Computed values

Within DFT-r2SCAN, LiNbO3-type zinc metatitanate (space group R3c) (remark: without LO-TO splitting) is found to have a highest-frequency Γ mode without LO–TO splitting of 783 cm-1. Within MACE-MPA-0 (machine-learned potential), Mo4InB2P (space group P-6m2) (remark: without LO-TO splitting) is found to have a highest-frequency Γ mode without LO–TO splitting of 440 cm-1. La2C2N4ClF (space group Pm) was studied in DFT-r2SCAN (remark: without LO-TO splitting), where its highest-frequency Γ mode without LO–TO splitting equals 2081 cm-1. MgInGa4S8 (space group F-43m) was studied in DFT-HSE06 (remark: without LO-TO splitting), where its highest-frequency Γ mode without LO–TO splitting equals 381 cm-1. Within DFT-PBEsol, Ti2CuAl3 (space group Cmmm) (remark: without LO-TO splitting) is found to have a highest-frequency Γ mode without LO–TO splitting of 358 cm-1. Within DFT-r2SCAN, Sc2InGaO6 (space group P-3m1) (remark: without LO-TO splitting) is found to have a highest-frequency Γ mode without LO–TO splitting of 668 cm-1. Ga2AlPTe3 (space group Cm) was studied in DFT-PBEsol (remark: without LO-TO splitting), where its highest-frequency Γ mode without LO–TO splitting equals 382 cm-1. LaAgGa2 (space group R-3m) was studied in HSE12s (remark: without LO-TO splitting), where its highest-frequency Γ mode without LO–TO splitting equals 182 cm-1.